Relaxed structures from a DFT study of a Ge vacancy near the interface of pseudomorphic Si0.5Ge0.5 on Si(001)

They can include metastable forms and reference structures, such as a clean host or a free molecule. Learned potentials proposed many of the starting structures, and made any amorphous part.

A periodic cell (Ge59Si180, charge -4), relaxed in r2SCAN:
239
Lattice="12.174 0 0 0 12.174 0 0 0 33.1968" pbc="T T T"
Ge 7.899 0.596 0.704
Si 11.579 1.82 0.691
Si 3.032 3.023 0.745
Si 6.663 4.266 0.683
Ge 10.332 5.473 0.68
Ge 1.823 6.671 0.729
Si 5.454 7.967 0.699
Ge 9.108 9.164 0.713
Ge 0.618 10.312 0.712
Si 4.26 11.573 0.739
Ge 0.015 0.021 2.128
Si 3.641 1.208 2.126
Ge 7.237 2.454 2.124
Ge 10.984 3.632 2.117
Si 2.4 4.817 2.129
Ge 6.06 6.11 2.065
Ge 9.774 7.319 2.145
Si 1.219 8.498 2.138
Si 4.884 9.763 2.112
Si 8.47 10.96 2.142
Si 1.854 0.616 3.532
Si 5.432 1.794 3.534
Ge 9.113 3.046 3.539
Si 0.613 4.266 3.543
Ge 4.216 5.478 3.517
Ge 7.882 6.739 3.541
Si 11.628 7.879 3.532
Ge 3.046 9.154 3.526
Si 6.674 10.363 3.53
Ge 10.308 11.554 3.525
Si 0.017 6.075 4.917
Si 3.636 7.31 4.918
Si 7.271 8.565 4.923
Ge 10.982 9.694 4.923
Si 2.455 11.006 4.925
Si 6.067 12.172 4.916
Ge 9.712 1.211 5.004
Ge 1.211 2.432 4.959
Ge 4.848 3.622 4.961
Ge 8.481 4.885 4.976
Si 7.838 0.617 6.342
Ge 1.841 6.682 6.344
Ge 5.455 7.902 6.318
Ge 9.111 9.09 6.346
Si 4.256 11.6 6.299
Si 11.561 1.819 6.389
Si 3.022 3.059 6.385
Si 6.676 4.228 6.367
Ge 10.375 5.49 6.365
Ge 0.631 10.419 6.352
Si 7.25 2.42 7.722
Si 10.97 3.632 7.733
Ge 4.836 9.778 7.728
Ge 8.538 10.991 7.743
Si 12.17 0.04 7.796
Ge 3.647 1.22 7.765
Si 2.451 4.858 7.766
Ge 6.056 6.042 7.786
Si 9.707 7.283 7.794
Ge 1.216 8.552 7.787
Ge 9.115 3.012 9.092
Si 1.802 0.62 9.175
Si 5.487 1.868 9.157
Ge 0.606 4.243 9.157
Si 4.227 5.412 9.196
Si 7.9 6.687 9.156
Ge 11.526 7.915 9.209
Ge 6.687 10.379 9.168
Si 10.371 11.557 9.158
Ge 3.036 9.214 9.258
Ge 8.467 4.846 10.547
Ge 6.049 0.052 10.595
Ge 9.724 1.185 10.575
Si 1.273 2.437 10.567
Si 4.736 3.569 10.592
Si 0.024 6.069 10.577
Ge 3.651 7.265 10.596
Ge 7.3 8.507 10.584
Si 10.943 9.778 10.58
Si 2.503 11.108 10.639
Ge 10.349 5.471 11.949
Si 7.898 0.629 11.999
Ge 11.619 1.788 11.962
Ge 6.597 4.179 11.971
Si 1.832 6.565 11.987
Si 5.455 7.959 11.995
Si 9.132 9.201 11.961
Ge 0.636 10.407 11.952
Si 3.053 2.706 12.052
Ge 4.168 12.116 12.164
Si 2.439 4.686 13.314
Ge 1.25 8.472 13.319
Ge 4.846 9.912 13.27
Si 0.134 0.041 13.434
Si 7.161 2.349 13.43
Ge 10.921 3.619 13.407
Ge 6.016 6.091 13.39
Ge 9.685 7.34 13.354
Si 8.58 11.007 13.353
Ge 2.189 0.849 14.552
Si 5.224 1.623 14.659
Si 9.017 3.026 14.741
Ge 6.724 10.402 14.748
Si 10.422 11.588 14.717
Si 0.623 4.237 14.752
Si 4.185 5.385 14.762
Si 7.884 6.658 14.763
Ge 11.553 7.954 14.773
Ge 3.092 9.121 14.766
Ge 9.716 1.213 16.137
Si 4.843 3.528 16.066
Si 8.486 4.843 16.131
Si 3.648 7.235 16.137
Ge 2.443 11.063 16.095
Si 6.078 0.047 16.163
Ge 1.205 2.411 16.165
Ge 0.003 6.059 16.151
Ge 7.306 8.501 16.154
Si 10.954 9.802 16.153
Si 7.888 0.586 17.542
Si 3.059 3.05 17.53
Si 6.642 4.22 17.464
Si 10.307 5.446 17.517
Si 1.844 6.696 17.542
Si 5.445 7.875 17.524
Si 9.156 9.142 17.53
Si 0.613 10.382 17.504
Si 4.285 11.557 17.534
Si 11.541 1.834 17.553
Si 12.16 0.001 18.896
Si 3.655 1.213 18.886
Si 7.292 2.433 18.875
Si 10.93 3.647 18.905
Si 2.447 4.864 18.898
Si 6.075 6.049 18.868
Si 9.743 7.295 18.874
Si 1.212 8.54 18.868
Si 4.861 9.719 18.883
Si 8.517 10.947 18.901
Si 1.823 0.609 20.248
Si 0.605 4.257 20.246
Si 7.905 6.683 20.23
Si 11.569 7.904 20.241
Si 3.034 9.13 20.247
Si 5.474 1.823 20.252
Si 9.106 3.042 20.26
Si 4.263 5.474 20.263
Si 6.687 10.326 20.252
Si 10.342 11.556 20.262
Si 9.726 1.212 21.616
Si 1.209 2.43 21.613
Si 4.867 3.645 21.622
Si 8.51 4.87 21.617
Si 0.001 6.081 21.612
Si 3.647 7.305 21.614
Si 7.301 8.503 21.609
Si 10.952 9.725 21.614
Si 2.428 10.955 21.613
Si 6.081 12.164 21.608
Si 7.903 0.597 22.978
Si 11.556 1.823 22.976
Si 3.036 3.039 22.977
Si 6.688 4.26 22.984
Si 10.345 5.475 22.973
Si 1.824 6.691 22.979
Si 5.474 7.909 22.977
Si 9.125 9.117 22.976
Si 0.604 10.34 22.976
Si 4.255 11.562 22.975
Si 3.645 1.213 24.339
Si 7.299 2.428 24.341
Si 10.949 3.649 24.34
Si 2.429 4.864 24.342
Si 6.077 6.084 24.347
Si 9.736 7.296 24.343
Si 1.212 8.516 24.342
Si 4.866 9.735 24.339
Si 8.514 10.945 24.341
Si 12.164 12.168 24.337
Si 1.818 0.607 25.701
Si 5.471 1.822 25.703
Si 9.125 3.037 25.706
Si 0.601 4.261 25.705
Si 4.253 5.472 25.709
Si 7.908 6.689 25.707
Si 11.56 7.91 25.708
Si 3.039 9.127 25.702
Si 6.689 10.341 25.707
Si 10.34 11.559 25.704
Si 9.733 1.211 27.069
Si 1.211 2.434 27.067
Si 4.864 3.645 27.07
Si 8.514 4.861 27.071
Si 12.167 6.085 27.073
Si 3.642 7.3 27.067
Si 7.298 8.515 27.07
Si 10.948 9.736 27.072
Si 2.429 10.955 27.063
Si 6.079 12.169 27.066
Si 7.902 0.605 28.43
Si 11.562 1.824 28.431
Si 3.037 3.042 28.432
Si 6.689 4.251 28.436
Si 10.34 5.473 28.433
Si 1.819 6.697 28.436
Si 5.469 7.903 28.428
Si 9.12 9.129 28.436
Si 0.605 10.351 28.428
Si 4.252 11.563 28.429
Si 0.004 0.002 29.797
Si 3.642 1.214 29.795
Si 7.292 2.423 29.804
Si 10.951 3.647 29.799
Si 2.431 4.87 29.798
Si 6.072 6.077 29.796
Si 9.723 7.298 29.797
Si 1.211 8.529 29.795
Si 4.861 9.732 29.785
Si 8.511 10.958 29.799
Si 11.553 7.917 31.148
Si 1.828 0.605 31.174
Si 5.458 1.825 31.169
Si 9.123 3.034 31.16
Si 0.609 4.253 31.159
Si 4.253 5.476 31.174
Si 7.891 6.694 31.161
Si 3.042 9.133 31.16
Si 6.677 10.348 31.154
Si 10.348 11.573 31.151
Si 9.759 1.22 32.526
Si 1.225 2.434 32.539
Si 4.836 3.644 32.544
Si 8.475 4.852 32.509
Si 12.17 6.09 32.493
Si 3.66 7.316 32.526
Si 7.269 8.522 32.517
Si 10.947 9.746 32.5
Si 2.466 10.957 32.535
Si 6.047 12.162 32.52

A periodic cell (Ge59Si180, charge -4), relaxed in r2SCAN:
239
Lattice="12.174 0 0 0 12.174 0 0 0 33.1968" pbc="T T T"
Ge 7.913 0.582 0.713
Si 11.591 1.806 0.695
Si 3.046 3.011 0.749
Si 6.675 4.254 0.689
Ge 10.346 5.46 0.688
Ge 1.835 6.66 0.739
Si 5.471 7.954 0.711
Ge 9.121 9.151 0.723
Ge 0.631 10.3 0.721
Si 4.271 11.561 0.747
Ge 0.025 0.006 2.139
Si 3.654 1.194 2.134
Ge 7.251 2.438 2.131
Ge 10.998 3.614 2.124
Si 2.417 4.801 2.136
Ge 6.082 6.094 2.079
Si 4.898 9.748 2.123
Ge 9.79 7.304 2.158
Si 1.232 8.485 2.154
Si 8.484 10.945 2.155
Si 1.869 0.594 3.541
Si 5.449 1.768 3.542
Ge 9.129 3.019 3.549
Si 0.631 4.237 3.546
Ge 4.236 5.454 3.526
Ge 3.066 9.127 3.541
Si 6.69 10.336 3.543
Ge 10.322 11.53 3.543
Ge 7.908 6.704 3.562
Si 11.644 7.859 3.551
Si 0.035 6.039 4.919
Si 3.658 7.278 4.935
Si 7.292 8.533 4.935
Ge 10.993 9.669 4.949
Si 2.473 10.981 4.933
Si 6.085 12.146 4.928
Ge 9.726 1.188 5.022
Ge 1.228 2.404 4.972
Ge 4.868 3.593 4.971
Ge 8.509 4.843 5.005
Ge 1.86 6.621 6.349
Ge 5.483 7.865 6.335
Si 4.275 11.566 6.31
Si 7.855 0.581 6.362
Si 11.581 1.79 6.407
Si 3.045 3.021 6.396
Si 6.692 4.183 6.388
Ge 10.415 5.442 6.391
Ge 9.124 9.043 6.377
Ge 0.656 10.39 6.365
Ge 4.864 9.746 7.739
Si 0.016 0.011 7.812
Ge 3.671 1.183 7.781
Si 7.269 2.378 7.754
Si 11.018 3.592 7.778
Si 2.481 4.805 7.792
Ge 6.088 6.003 7.803
Si 9.72 7.22 7.819
Ge 1.216 8.488 7.765
Ge 8.553 10.951 7.765
Ge 9.139 2.987 9.108
Si 1.828 0.588 9.192
Si 5.499 1.818 9.194
Ge 0.67 4.18 9.225
Si 4.262 5.373 9.213
Si 7.921 6.611 9.196
Ge 11.546 7.86 9.212
Ge 3.044 9.114 9.214
Ge 6.705 10.334 9.201
Si 10.393 11.518 9.169
Ge 6.115 0.023 10.64
Ge 9.743 1.156 10.571
Si 4.852 3.567 10.623
Ge 8.483 4.772 10.62
Si 0.054 6.034 10.6
Ge 3.67 7.213 10.607
Ge 7.318 8.442 10.599
Si 10.928 9.716 10.574
Si 2.416 10.969 10.562
Si 1.335 2.356 10.662
Ge 11.613 1.78 11.984
Ge 10.378 5.46 11.968
Si 1.849 6.573 12.01
Si 5.497 7.813 12.001
Si 9.134 9.156 11.972
Ge 0.595 10.333 11.957
Ge 4.201 11.574 12.006
Si 7.959 0.613 12.054
Si 3.147 2.892 12.109
Ge 6.663 4.037 12.124
Ge 4.938 9.686 13.342
Ge 10.968 3.631 13.425
Si 2.486 4.765 13.399
Ge 6.065 5.999 13.444
Ge 9.694 7.321 13.373
Ge 1.246 8.448 13.357
Si 8.541 10.947 13.354
Si 12.158 12.131 13.399
Si 3.887 1.141 13.611
Si 7.227 2.185 13.647
Ge 1.855 0.572 14.718
Si 9.09 3.069 14.772
Si 0.656 4.239 14.772
Si 7.878 6.737 14.8
Ge 11.545 7.947 14.804
Ge 3.107 9.027 14.795
Ge 6.624 10.713 14.773
Si 10.331 11.577 14.75
Si 4.285 5.252 14.853
Si 5.77 1.001 15.489
Ge 7.252 8.668 16.115
Ge 9.716 1.25 16.177
Ge 1.254 2.429 16.192
Si 4.977 3.355 16.198
Si 8.492 4.899 16.156
Ge 0.015 6.059 16.182
Si 3.693 7.154 16.178
Si 10.928 9.805 16.172
Ge 2.458 10.929 16.209
Si 7.673 0.741 17.321
Si 4.382 11.811 17.319
Si 6.672 4.299 17.537
Si 10.305 5.487 17.539
Si 5.449 7.965 17.523
Si 9.103 9.211 17.526
Si 0.57 10.367 17.549
Si 11.563 1.848 17.561
Si 3.097 3.074 17.579
Si 1.852 6.707 17.564
Si 4.864 9.902 18.751
Si 8.414 11.098 18.767
Si 12.157 0.025 18.911
Si 3.638 1.223 18.899
Si 7.315 2.474 18.88
Si 10.938 3.675 18.912
Si 2.44 4.889 18.919
Si 6.082 6.144 18.883
Si 9.722 7.356 18.87
Si 1.209 8.549 18.892
Si 5.474 1.867 20.238
Si 7.907 6.738 20.247
Si 11.551 7.94 20.245
Si 3.066 9.225 20.181
Si 6.67 10.401 20.192
Si 10.267 11.62 20.192
Si 1.814 0.636 20.266
Si 9.114 3.072 20.272
Si 0.598 4.29 20.262
Si 4.268 5.524 20.26
Si 6.075 0.034 21.595
Si 9.724 1.244 21.62
Si 1.203 2.462 21.622
Si 4.868 3.685 21.614
Si 8.515 4.91 21.616
Si 12.16 6.121 21.618
Si 3.654 7.381 21.573
Si 7.288 8.579 21.582
Si 10.912 9.788 21.571
Si 2.423 10.985 21.613
Si 7.896 0.63 22.975
Si 11.552 1.85 22.982
Si 3.037 3.078 22.972
Si 6.69 4.294 22.979
Si 10.339 5.51 22.984
Si 1.828 6.748 22.951
Si 5.473 7.957 22.958
Si 9.112 9.164 22.961
Si 0.577 10.379 22.95
Si 4.255 11.597 22.968
Si 12.164 0.021 24.338
Si 3.645 1.246 24.334
Si 7.297 2.46 24.338
Si 10.945 3.677 24.343
Si 2.429 4.912 24.323
Si 6.077 6.124 24.33
Si 9.725 7.338 24.336
Si 1.195 8.555 24.324
Si 4.862 9.77 24.334
Si 8.511 10.981 24.339
Si 1.821 0.631 25.699
Si 5.472 1.847 25.702
Si 9.123 3.061 25.708
Si 0.606 4.291 25.695
Si 4.254 5.504 25.696
Si 7.904 6.718 25.702
Si 11.555 7.937 25.702
Si 3.03 9.156 25.69
Si 6.688 10.365 25.704
Si 10.34 11.583 25.705
Si 6.081 0.017 27.066
Si 9.734 1.233 27.072
Si 1.215 2.461 27.06
Si 4.864 3.672 27.064
Si 8.512 4.886 27.068
Si 12.165 6.108 27.067
Si 3.638 7.326 27.058
Si 7.296 8.537 27.071
Si 10.95 9.758 27.073
Si 2.43 10.977 27.062
Si 7.907 0.617 28.433
Si 11.568 1.84 28.429
Si 3.042 3.058 28.43
Si 6.69 4.267 28.435
Si 10.342 5.487 28.431
Si 1.821 6.712 28.432
Si 5.467 7.918 28.426
Si 9.123 9.141 28.437
Si 0.609 10.365 28.43
Si 4.256 11.576 28.43
Si 0.01 0.015 29.798
Si 3.648 1.226 29.796
Si 7.296 2.435 29.803
Si 10.956 3.659 29.8
Si 2.435 4.883 29.798
Si 6.074 6.089 29.797
Si 9.728 7.308 29.799
Si 1.217 8.539 29.798
Si 4.865 9.742 29.789
Si 8.517 10.967 29.802
Si 1.837 0.607 31.177
Si 5.467 1.826 31.172
Si 9.131 3.036 31.163
Si 0.617 4.254 31.163
Si 4.258 5.478 31.178
Si 7.898 6.695 31.164
Si 11.562 7.918 31.152
Si 3.05 9.133 31.167
Si 6.685 10.348 31.159
Si 10.357 11.573 31.155
Si 9.768 1.217 32.529
Si 1.235 2.432 32.543
Si 4.846 3.642 32.548
Si 8.485 4.851 32.514
Si 0.006 6.088 32.498
Si 3.671 7.314 32.536
Si 7.279 8.52 32.524
Si 10.958 9.743 32.507
Si 2.474 10.956 32.541
Si 6.057 12.16 32.526

A periodic cell (Ge59Si180, charge -3, net moment 1 μB), relaxed in r2SCAN:
239
Lattice="12.174 0 0 0 12.174 0 0 0 33.1968" pbc="T T T"
Ge 7.903 0.601 0.708
Si 11.581 1.819 0.693
Si 3.035 3.024 0.749
Si 6.667 4.27 0.688
Ge 10.338 5.475 0.684
Ge 1.826 6.673 0.736
Si 5.457 7.97 0.708
Ge 9.108 9.168 0.718
Ge 0.619 10.314 0.72
Si 4.259 11.577 0.745
Ge 0.006 0.02 2.137
Si 3.633 1.207 2.136
Ge 7.234 2.455 2.129
Ge 10.981 3.628 2.12
Si 2.397 4.814 2.134
Ge 6.061 6.111 2.074
Ge 9.769 7.32 2.148
Si 1.212 8.497 2.148
Si 4.875 9.766 2.12
Si 8.466 10.964 2.147
Si 1.84 0.616 3.544
Si 5.426 1.794 3.54
Ge 9.11 3.044 3.544
Si 0.606 4.257 3.547
Ge 4.212 5.476 3.521
Si 11.616 7.879 3.542
Ge 3.034 9.157 3.538
Si 6.666 10.367 3.532
Ge 10.299 11.553 3.539
Ge 7.884 6.731 3.551
Si 12.165 6.061 4.915
Si 3.623 7.305 4.921
Si 7.266 8.565 4.919
Ge 10.966 9.69 4.941
Si 2.429 11.007 4.945
Si 6.054 12.172 4.926
Ge 9.697 1.212 5.017
Ge 1.192 2.427 4.978
Ge 4.839 3.618 4.969
Ge 8.474 4.871 4.992
Ge 1.815 6.662 6.328
Ge 5.452 7.905 6.306
Si 4.235 11.602 6.307
Si 7.822 0.617 6.355
Si 11.538 1.818 6.416
Si 3.011 3.055 6.392
Si 6.663 4.215 6.382
Ge 10.366 5.468 6.39
Ge 9.096 9.073 6.363
Ge 0.6 10.425 6.385
Ge 4.828 9.775 7.719
Ge 8.528 10.985 7.745
Si 12.116 0.047 7.845
Ge 3.633 1.22 7.781
Si 7.234 2.41 7.753
Si 10.942 3.614 7.785
Si 2.43 4.855 7.766
Ge 6.057 6.056 7.77
Si 9.674 7.252 7.812
Ge 1.174 8.515 7.767
Si 1.778 0.629 9.188
Si 5.458 1.87 9.19
Ge 9.076 3.002 9.157
Ge 0.603 4.234 9.185
Si 4.218 5.446 9.156
Si 7.879 6.642 9.19
Ge 11.496 7.889 9.212
Ge 3.012 9.154 9.2
Ge 6.681 10.368 9.16
Si 10.3 11.583 9.224
Ge 6.132 0.056 10.598
Si 1.22 2.414 10.617
Si 4.831 3.68 10.557
Ge 8.366 4.795 10.638
Si 12.155 6.051 10.601
Ge 3.639 7.261 10.595
Ge 7.297 8.495 10.571
Si 10.896 9.756 10.569
Si 2.39 11.008 10.552
Ge 9.565 1.179 10.707
Ge 0.579 10.374 11.944
Ge 4.214 11.638 11.942
Ge 11.531 1.806 11.997
Si 3.054 3.035 11.955
Ge 10.294 5.439 11.97
Si 1.794 6.619 11.977
Si 5.481 7.887 11.977
Si 9.118 9.178 11.967
Ge 6.585 3.95 12.191
Si 7.707 0.747 12.271
Si 3.99 1.375 13.342
Ge 1.227 8.489 13.335
Ge 4.924 9.761 13.323
Si 8.586 11.008 13.322
Si 0.08 0.022 13.391
Si 2.385 4.815 13.367
Ge 6.03 6.04 13.363
Ge 9.67 7.324 13.364
Ge 10.728 3.575 13.466
Si 6.312 2.048 14.245
Ge 2.035 0.685 14.671
Si 0.533 4.23 14.734
Si 10.408 11.59 14.736
Si 8.736 2.939 14.815
Si 4.211 5.421 14.786
Si 7.874 6.638 14.775
Ge 11.54 7.945 14.785
Ge 3.1 9.085 14.767
Ge 6.79 10.401 14.768
Si 6.212 0.206 15.98
Si 5.066 3.555 15.951
Ge 1.289 2.47 16.148
Ge 9.757 1.241 16.156
Si 8.522 4.851 16.163
Ge 0.022 6.062 16.167
Si 3.678 7.243 16.164
Ge 7.337 8.492 16.165
Si 10.977 9.806 16.159
Ge 2.516 10.991 16.153
Si 3.225 3.063 17.425
Si 4.419 11.663 17.429
Si 7.928 0.586 17.539
Si 11.618 1.836 17.534
Si 6.687 4.291 17.507
Si 10.34 5.461 17.533
Si 1.874 6.698 17.546
Si 5.48 7.902 17.539
Si 9.184 9.147 17.54
Si 0.638 10.377 17.521
Si 3.72 1.243 18.843
Si 2.525 4.848 18.846
Si 4.923 9.795 18.829
Si 0.036 0.013 18.895
Si 7.334 2.452 18.862
Si 10.991 3.652 18.894
Si 6.109 6.092 18.904
Si 9.78 7.308 18.888
Si 1.251 8.541 18.878
Si 8.547 10.955 18.907
Si 1.887 0.626 20.221
Si 5.521 1.843 20.242
Si 9.155 3.045 20.245
Si 0.674 4.261 20.217
Si 7.946 6.707 20.249
Si 11.607 7.919 20.249
Si 3.093 9.174 20.212
Si 4.293 5.488 20.264
Si 6.723 10.342 20.255
Si 10.38 11.574 20.255
Si 6.116 0.009 21.605
Si 9.765 1.224 21.615
Si 1.259 2.44 21.596
Si 4.904 3.658 21.618
Si 8.556 4.876 21.608
Si 0.052 6.085 21.595
Si 3.684 7.336 21.593
Si 7.332 8.523 21.621
Si 10.988 9.744 21.612
Si 2.472 10.976 21.599
Si 7.939 0.611 22.976
Si 11.6 1.835 22.964
Si 3.073 3.051 22.974
Si 6.729 4.269 22.977
Si 10.389 5.483 22.962
Si 1.863 6.716 22.964
Si 5.503 7.919 22.977
Si 9.16 9.137 22.977
Si 0.643 10.361 22.967
Si 4.292 11.576 22.973
Si 0.024 0.009 24.334
Si 3.675 1.224 24.338
Si 7.33 2.438 24.34
Si 10.986 3.658 24.333
Si 2.463 4.882 24.331
Si 6.109 6.091 24.341
Si 9.769 7.305 24.334
Si 1.241 8.533 24.334
Si 4.893 9.746 24.337
Si 8.545 10.96 24.342
Si 1.847 0.619 25.701
Si 5.5 1.832 25.702
Si 9.157 3.048 25.701
Si 0.634 4.276 25.698
Si 4.283 5.481 25.704
Si 7.939 6.699 25.701
Si 11.588 7.923 25.702
Si 3.065 9.138 25.7
Si 6.716 10.351 25.704
Si 10.37 11.574 25.703
Si 6.101 0.003 27.066
Si 9.757 1.222 27.07
Si 1.235 2.447 27.064
Si 4.886 3.654 27.069
Si 8.539 4.869 27.067
Si 0.016 6.096 27.069
Si 3.665 7.308 27.064
Si 7.32 8.522 27.067
Si 10.971 9.746 27.069
Si 2.45 10.964 27.063
Si 7.923 0.614 28.431
Si 11.584 1.835 28.431
Si 3.058 3.051 28.433
Si 6.71 4.261 28.435
Si 10.361 5.483 28.432
Si 1.84 6.706 28.435
Si 5.489 7.911 28.427
Si 9.14 9.138 28.434
Si 0.624 10.359 28.428
Si 4.272 11.571 28.43
Si 0.018 0.009 29.797
Si 3.656 1.22 29.797
Si 7.305 2.43 29.804
Si 10.966 3.655 29.8
Si 2.445 4.877 29.799
Si 6.086 6.084 29.797
Si 9.737 7.305 29.797
Si 1.225 8.535 29.797
Si 4.873 9.737 29.786
Si 8.524 10.964 29.8
Si 1.84 0.609 31.175
Si 5.47 1.831 31.171
Si 9.135 3.042 31.16
Si 0.623 4.258 31.162
Si 4.264 5.482 31.176
Si 7.902 6.701 31.163
Si 11.565 7.923 31.15
Si 3.053 9.137 31.163
Si 6.687 10.354 31.156
Si 10.359 11.578 31.152
Si 9.763 1.223 32.526
Si 1.231 2.435 32.542
Si 4.842 3.647 32.548
Si 8.482 4.857 32.513
Si 0.003 6.093 32.496
Si 3.665 7.319 32.533
Si 7.272 8.526 32.522
Si 10.952 9.749 32.505
Si 2.468 10.959 32.539
Si 6.052 12.166 32.525
